At the r²SCAN+rVV10 level, the reaction AsH3(g) → AsH2* + H* (dissociative adsorption) at the two atoms of one dimer (bare Si and bare Si) on clean 2×1-reconstructed Si(001) surface with one Sb impurity just beneath the reaction site (2.36 nm² cell) (remark: this method missed its lab check on barriers; its electronic state is in doubt) shows an activation barrier from the adsorbed state of 0.69 eV.
At the r²SCAN+rVV10 level, the 180° domain wall on (10-10) in R3c LiNbO3 (the X wall, at +3% biaxial strain across the polar axis) shows an average bond length of Li in the domain interior of 2.194 Å, an average bond length of Nb in the domain interior of 2.012 Å, a mean bond distance around Li atoms at the domain wall of 2.220 Å, a mean bond distance around Nb atoms at the domain wall of 2.002 Å, a mean lithium bond length at the transition state of the moving domain wall of 2.203 Å and a mean niobium bond length at the transition state of the moving domain wall of 1.998 Å.
At the RPBE//r²SCAN+rVV10 level, the etch step (*Si)2(*SiF)SiF → the surface without it + SiF2(g) (SiF2 leaving, with its neighbour's F) on Si(100)-(2×1), with one F on each dimer atom (1.18 nm² cell) (remark: r2SCAN+rVV10 missed its lab check on desorption; for the first to leave a perfect terrace; other bonds change too) shows an energy change of reaction through to fully separated products of 3.72 eV.
At the r²SCAN with semicore states level, a Ga atom (bonded to 4 O at 1.82 to 1.86 Å) (the higher in coupling of 2 such) in a-In–Ga–Zn–O with cation ratio In:Ga:Zn = 1:3:2 (defect-free, quenched sample 2) (remark: such values missed their lab check; a learned potential made the glass; the sign means little, as η is near 1) shows a gallium-71 quadrupolar coupling C_Q of 14.6 MHz.
According to ωB97M-V//ωB97X-D3(BJ), gaseous MgCl(SMe) (name: chloro(methanethiolato)magnesium) has a Mg(3s) character of the attached electron's orbital at the anion's equilibrium geometry of 58 %, a S(3p) character of the attached electron's orbital at the anion's equilibrium geometry of 8 %, a Cl(3p) character of the attached electron's orbital at the anion's equilibrium geometry of 5 %, a fraction of the excess-electron orbital not spanned by the occupied free-atom shells at the anion equilibrium geometry of 25 % and a root-mean-square radius of the excess electron's orbital at the optimized anion geometry of 2.4 Å.
At the RPBE level, a complex of a vanadium substitutional and a vacancy in hcp Ru (space group P63/mmc) (in the lowest form on its migration path) (remark: a rival form or path lies close; the same calculation in PBEsol missed its lab check) shows a P_min, lowest principal value of the elastic dipole tensor Pij (P > 0 for expansion) of -8.2 eV, an intermediate principal elastic dipole component (sign convention: positive = expansive) of -8.0 eV and a maximum eigenvalue of the elastic dipole tensor Pij (positive = expansive) of -7.8 eV.
At the rev-vdW-DF2 on r²SCAN+rVV10 geometries level, one Re atom on a free-standing trigonal-prismatic (1H) MoS2 monolayer missing one S atom from its upper face (remark: the same calculation in r2SCAN+rVV10 missed its lab check; a lower state that displaces an atom of the sheet isn't counted) shows a lowest-energy-site energy with respect to an adatom on the pristine monolayer of -2.73 eV.
According to scalar-relativistic r²SCAN, an isolated pair of neutral Si and Ba atoms (lowest electronic state found, head-on collision, by centre-of-mass energy) (remark: not checked against measurements) has a distance of closest approach at 1000 eV of 0.565 Å and a distance of closest approach at 3000 eV of 0.3794 Å.
According to CCSD(T)//PBE0-D3(BJ), the gas-phase reaction [InH2(OiPr)]2 → 2 InH2(OiPr) (remark: not checked against measurements) has a dissociation enthalpy ΔH at 298 K of 218.5 kJ mol⁻¹.
According to transition-state theory with Eckart tunneling on PW6B95-D3(BJ)//ωB97X-D3(BJ) (ωB97X-V for some structures), the silylation channel of the gas-phase MoCl4 + SiH2Cl2 reaction leading to Mo(SiHCl2)Cl3 + HCl (remark: not checked against measurements) has a log₁₀[k∞(100 °C)/(cm³ molec⁻¹ s⁻¹)] of -33.2, a log₁₀[k∞(200 °C)/(cm³ molec⁻¹ s⁻¹)] of -29.2, a log₁₀[k∞(300 °C)/(cm³ molec⁻¹ s⁻¹)] of -26.5 and a log₁₀[k∞(400 °C)/(cm³ molec⁻¹ s⁻¹)] of -24.6.
At the r²SCAN molecular dynamics level, the recoil ejection of Al from the surface of pristine Al(110) (kick along the outward normal to the Al atom, which has 7 Al-Al bonds to the surface and is outermost, 0.90 nm² cell at 0 K, one trajectory after a recoil of 4.102 eV) shows an outward z-displacement of Al at time 9.73 fs of 0.52 Å, an outward z-displacement of Al at time 20.57 fs of 1.05 Å, an outward z-displacement of Al at time 30.44 fs of 1.50 Å, an outward z-displacement of Al at time 43.45 fs of 2.04 Å, an outward z-displacement of Al at time 58.16 fs of 2.57 Å and an outward z-displacement of Al at time 72.36 fs of 3.01 Å.
At the HSE06 on r²SCAN geometries level, an O atom (bonded to 3 In; 1.91 Å from the defect) at an O vacancy holding two H (charge +2; as one H on metal and a hydroxyl; the missing O was bonded to 3 In; nearest metals In at 1.8 Å, In at 2.2 Å, In at 2.3 Å, In at 3.7 Å and In at 3.7 Å) in amorphous In-Ga-O with In:Ga = 3:1 (remark: such values missed their lab check; a learned potential made the glass) shows a ¹⁷O C_Q of 5.14 MHz.
According to r²SCAN+rVV10, Y-doped monoclinic HfO2 (P21/c) with 6.25% of cation sites doped, charge-compensating O vacancies on 1.56% of O sites and uncompensated O vacancies on a further 1.56% (stress-free, one quasi-random Hf30Y2O62 cell) has an average Bader charge of Y of 2.22 e, an average Bader charge of Hf of 2.68 e and an average Bader charge of O of -1.37 e.
At the a collision-limit estimate on CCSD(T)//PBE0-D3(BJ) level, the gas-phase reaction Mg(acac)2(OH2) → Mg(acac)2 + H2O (acac: acetylacetonato) (remark: not checked against measurements) shows a maximum possible log10 k∞ at 200 °C, k∞ in s⁻¹ of 11.7, a maximum possible log10 k∞ at 300 °C, k∞ in s⁻¹ of 12.5 and a maximum possible log10 k∞ at 400 °C, k∞ in s⁻¹ of 13.0.
At the hybrid DFT (HSE06) level, an O vacancy holding one H in amorphous InGaZnO4 of low density (5.53 g/cm³) (mean over 3 sites with 3 In + 1 Ga around the site, Fermi level at the conduction band minimum, against ½O2 and ½H2) (remark: a learned potential made the glass; not checked against measurements) shows a defect formation energy, q = +1 of 3.18 eV.
According to r²SCAN ΔSCF on r²SCAN+rVV10 geometries, a Si atom (in Cl4HOSi2; bonded to 3 Cl and Si) of the adsorbed product of the step O-Si(SiCl3)Cl2* + H2O → O-Si(SiCl3)Cl(OH)* + HCl (earlier: Si2Cl6 binds at O-H and loses Cl as HCl; SiCl3 = trichlorosilyl) on (101) face of alpha-cristobalite SiO2 carrying 4.9 hydroxyls per square nanometre as single silanols (coverage 0.61 per nm²) (remark: its lab check passed, but had no case like this; the product may have lower forms) has a Si 2p3/2 BE (vs. E_vac of the adsorbate-free surface, one-point calibration to experiment) of 108.75 eV, a ΔBE(Si 2p3/2) vs. the substrate peak of 0.10 eV, a Si 2p3/2 core-level shift excluding final-state screening, relative to the same line of the substrate of 0.80 eV and a Si 2p3/2 final-state shift vs. the substrate line of -0.70 eV.